{"formula": "cubic TiVMn2", "sg": "Fm-3m", "xc": "DFT (r2SCAN)", "shear modulus μ [GPa]": 55, "Young's modulus [GPa]": 133}
{"formula": "Ba2NiAs2", "sg": "P63/mmc", "xc": "DFT (r2SCAN)", "site magnetic moment (max.) [μB]": 0.49, "magnetisation μ0M [T]": 0.11, "magnitude of the spin polarization at the Fermi level [%]": 56, "energy change from FM to the most stable non-FM ordering [meV per magnetic atom]": 13}
{"formula": "BaCoPtO4", "sg": "P4/mbm", "xc": "r2SCAN+U", "remark": "the magnetic order is undecided", "site magnetic moment (max.) [μB]": 1.79, "magnetisation μ0M [T]": 0.00, "magnitude of the spin polarization at the Fermi level [%]": 0.00, "energy change from FM to the most stable non-FM ordering [meV per magnetic atom]": -1}
{"formula": "orthorhombic Bi4O5S", "sg": "Pca2_1", "xc": "r2SCAN+rVV10", "density ρ [g/cm^3]": 9.16, "decomposition energy ΔEd (compound minus competing phases) [meV per atom]": 17, "cohesive energy [eV/atom]": 3.96}
{"formula": "ZnAl2Se4", "sg": "I-4", "xc": "DD-r2SCANH with spin-orbit coupling", "calculated band gap [eV]": 3.75, "experiment": "band gap 3.5 eV (single crystal, 298 K)"}
{"formula": "monoclinic GeNb2O7", "sg": "P2_1/c", "xc": "r2SCAN+rVV10", "formation energy from the elements [eV/atom]": -2.59}
{"formula": "rhombohedral GaRhF6", "sg": "R32", "xc": "DFT (r2SCAN)", "formation energy from the elements [eV/atom]": -2.35}
{"formula": "hexagonal Lu2Co3Ru", "sg": "P6_3/mmc", "xc": "DFT (r2SCAN)", "shear modulus μ [GPa]": 20, "Young's modulus [GPa]": 56}
{"formula": "HfFe4P2", "sg": "P42/mnm", "xc": "DFT (r2SCAN)", "net spin moment [μB per atom]": 1.31}
{"formula": "Fe2Ni2Ir", "sg": "C2", "xc": "DFT (r2SCAN)", "site magnetic moment (max.) [μB]": 3.12, "magnetisation μ0M [T]": 1.55, "magnitude of the spin polarization at the Fermi level [%]": 36, "energy change from FM to the most stable non-FM ordering [meV per magnetic atom]": 43}
{"formula": "Mn2CoAl3", "sg": "C2/m", "xc": "DFT (r2SCAN)", "formation energy from the elements [eV/atom]": -0.33}
{"formula": "BiHg3SeS3Br", "sg": "Pm", "xc": "r2SCAN+rVV10", "net spin moment [μB per atom]": 0.00}